DFT results

| Compound | Space group | System | Theory | Remark | Result |
|---|---|---|---|---|---|
| LiCu2P2 | I4/mmm | r2SCAN structure | HSE06 | - | product of bulk resistivity and electron mean free path for current along a, with constant mean free path 17.3 ×10⁻¹⁶ Ω m²; resistivity–mean free path product for transport along c, constant-λ approximation 17.0 ×10⁻¹⁶ Ω m²; ρλ (constant λ, from direction-averaged σ) 17.2 ×10⁻¹⁶ Ω m² |
| barium monogermanide | Cmcm, No. 63 | geometry optimized at the r²SCAN level, axis convention c < a < b | r²SCAN with spin–orbit coupling | - | product of bulk resistivity and electron mean free path for current along a, with constant mean free path 74.6 ×10⁻¹⁶ Ω m²; b-axis ρ₀λ figure of merit in the constant-mean-free-path approximation 233 ×10⁻¹⁶ Ω m²; resistivity–mean free path product for transport along c, constant-λ approximation 43.2 ×10⁻¹⁶ Ω m²; ρλ (constant λ, from direction-averaged σ) 73.5 ×10⁻¹⁶ Ω m² |
| CrB-type AlZr | - | - | TASK | not checked against measurements | product of bulk resistivity and electron mean free path for current along a, with constant mean free path 7.36 ×10⁻¹⁶ Ω m²; b-axis ρ₀λ figure of merit in the constant-mean-free-path approximation 22.3 ×10⁻¹⁶ Ω m²; resistivity–mean free path product for transport along c, constant-λ approximation 21.3 ×10⁻¹⁶ Ω m²; product of bulk resistivity and electron mean free path, averaged over current directions, with constant mean free path 13.2 ×10⁻¹⁶ Ω m² |
| V2La3N6 | I4/mmm, No. 139 | at the r2SCAN equilibrium geometry | r²SCAN with spin–orbit coupling | - | product of bulk resistivity and electron mean free path for current along a, with constant mean free path 22.1 ×10⁻¹⁶ Ω m²; resistivity–mean free path product for transport along c, constant-λ approximation 216 ×10⁻¹⁶ Ω m²; ρλ (constant λ, from direction-averaged σ) 31.6 ×10⁻¹⁶ Ω m² |
| lead | Fm-3m, No. 225 | at the r2SCAN equilibrium geometry | r2SCAN | - | ρ₀ × λ, isotropic constant electron mean free path 8.18 ×10⁻¹⁶ Ω m² |
| CoMo3B3 | Cmcm, No. 63 | relaxed using the r2SCAN functional, a the shortest axis and c the longest | LAK | - | product of bulk resistivity and electron mean free path for current along a, with constant mean free path 14.1 ×10⁻¹⁶ Ω m²; b-axis ρ₀λ figure of merit in the constant-mean-free-path approximation 21.9 ×10⁻¹⁶ Ω m²; resistivity–mean free path product for transport along c, constant-λ approximation 13.1 ×10⁻¹⁶ Ω m²; ρλ (constant λ, from direction-averaged σ) 15.5 ×10⁻¹⁶ Ω m² |
| LiPd2Sn | Fm-3m | r2SCAN structure | PBEsol | the lattice has imaginary phonons at 295 K in one or more functionals | ρ₀ × λ, isotropic constant electron mean free path 8.29 ×10⁻¹⁶ Ω m² |
| germanium triphosphide | R-3m, No. 166 | at the r2SCAN equilibrium geometry | HSE06 | - | product of bulk resistivity and electron mean free path for current along a, with constant mean free path 26.7 ×10⁻¹⁶ Ω m²; resistivity–mean free path product for transport along c, constant-λ approximation 16.6 ×10⁻¹⁶ Ω m²; ρλ (constant λ, from direction-averaged σ) 22.2 ×10⁻¹⁶ Ω m² |
| ditantalum boride | I4/mcm, No. 140 | at the r2SCAN equilibrium geometry | r²SCAN with spin–orbit coupling | the lattice has imaginary phonons at 295 K in one or more functionals | product of bulk resistivity and electron mean free path for current along a, with constant mean free path 18.7 ×10⁻¹⁶ Ω m²; resistivity–mean free path product for transport along c, constant-λ approximation 7.95 ×10⁻¹⁶ Ω m²; ρλ (constant λ, from direction-averaged σ) 12.9 ×10⁻¹⁶ Ω m² |
| PtTe2 | P-3m1 | r2SCAN structure | LAK | without dispersion, so weakly bound layers or chains may lie too far apart | product of bulk resistivity and electron mean free path for current along a, with constant mean free path 27.2 ×10⁻¹⁶ Ω m²; resistivity–mean free path product for transport along c, constant-λ approximation 23.3 ×10⁻¹⁶ Ω m²; ρλ (constant λ, from direction-averaged σ) 25.8 ×10⁻¹⁶ Ω m² |
| Ta2Se8I | I422 | r2SCAN structure | PBEsol | without dispersion, so weakly bound layers or chains may lie too far apart | product of bulk resistivity and electron mean free path for current along a, with constant mean free path 2610 ×10⁻¹⁶ Ω m²; resistivity–mean free path product for transport along c, constant-λ approximation 44.5 ×10⁻¹⁶ Ω m²; ρλ (constant λ, from direction-averaged σ) 129 ×10⁻¹⁶ Ω m² |
| orthorhombic copper monosulfide | Cmcm, No. 63 | relaxed using the r2SCAN functional, a the shortest axis and c the longest | LAK | - | product of bulk resistivity and electron mean free path for current along a, with constant mean free path 15.4 ×10⁻¹⁶ Ω m²; b-axis ρ₀λ figure of merit in the constant-mean-free-path approximation 15.6 ×10⁻¹⁶ Ω m²; resistivity–mean free path product for transport along c, constant-λ approximation 125 ×10⁻¹⁶ Ω m²; ρλ (constant λ, from direction-averaged σ) 21.9 ×10⁻¹⁶ Ω m² |